Calculated properties

| compound | space group | case | theory | remark | result | expt. |
|---|---|---|---|---|---|---|
| RhIrO4 | Cmmm | - | GGA-PBE | - | V/N 10.8 Å³/atom | - |
| AgLiO | P6_3/mmc | - | MACE-MPA-0 (machine-learned potential) | without LO-TO splitting | highest phonon wavenumber at q = 0 (without LO–TO splitting) 611 1/cm | - |
| FeNi5O6 | C2/m | under biaxial strain of +1% in the (001) plane | GGA-PBE | not the ground state | longest Fe–X distance (X = first-shell neighbor) 2.153 Å; lattice strain Δd/d_0 of the (001) planes -1.133 % | - |
| anatase (titanium dioxide) | - | -1% uniaxial strain parallel to [001] | rigid-ion Morse (force field) | - | E_strain 0.488 meV per atom; longitudinal stress in uniaxial tension (+) or compression (−) -1.380 GPa | - |
| ordered Si2.5Ge1.5C | I-4m2 | - | PET-OMAD-S (machine-learned potential) | - | heat of formation 0.22 eV per atom | - |
| RbNaSe | F-43m | - | SevenNet-l3i5 (machine-learned potential) | - | V/N 36.5 Å³/atom | - |
| Zn3P2O8 | C2/c | +2.4% uniaxial strain parallel to [010] | GGA-PBE | - | longest Zn–X distance (X = first-shell neighbor) 2.036 Å; mean ε_trans -1.025 % | - |
| Sr2MgMoO6 | I4/m | +2.4% uniaxial strain along [100] | GGA-PBEsol | - | lowest zone-center optical phonon frequency (negative if imaginary) -64.43 1/cm | - |
| MoNbN2 | P-6m2 | - | GGA-PBEsol | - | cell parameter a 2.932 Å; lattice constant c 5.445 Å; density 8.880 g/cm^3; mean nearest-neighbour distance 2.165 Å; minimum distance from N to its nearest neighbors 2.157 Å; longest N–X distance (X = first-shell neighbor) 2.188 Å | - |
| 3R-gallium selenide | - | +1.5% equibiaxial strain in (0001), other strain components zero | PBE+D3(BJ) | without LO-TO splitting | highest phonon wavenumber at q = 0 (without LO–TO splitting) 302 1/cm | unstrained GaSe (γ, R3m): highest zone-centre phonon 307.4 cm⁻¹ (single crystal, 298 K, A1 mode, Raman scattering) |
| In2B2N3As | P-6m2 | - | rev-vdW-DF2 | - | calculated bandgap 0.00 eV | - |
| Sr2Ag5Cd5 | P-6m2 | - | SevenNet-l3i5 (machine-learned potential) | - | lowest zone-center optical phonon frequency (negative if imaginary) 33.04 1/cm | - |
| ordered Si0.5Sn0.5 | Cm | under biaxial strain of -2% in the (010) plane | GGA-PBEsol | - | density of states within about 0.2 eV of the Fermi energy 0.079 states/eV per atom; E_strain 8.875 meV per atom; half-trace of the in-plane stress tensor (compression negative) -2.514 GPa | - |
| cadmoselite (cadmium selenide) | - | - | PBE+D3(BJ) | without LO-TO splitting | highest phonon wavenumber at q = 0 (without LO–TO splitting) 186 1/cm | - |
| CdMn5Se6 | C2/m | - | LDA | not the ground state | density of states within about 0.4 eV of the Fermi energy 0.695 states/eV per atom; near-E_F spin polarization -5.11 %; maximum local spin moment 3.958 Bohr magnetons | - |
| bismite (bismuth oxide) | - | under biaxial strain of -1.5% in the (010) plane | GGA-PBEsol | - | directionally averaged hole effective mass (harmonic mean) 1.236 m₀; E_strain 3.613 meV per atom; half-trace of the in-plane stress tensor (compression negative) -2.228 GPa | - |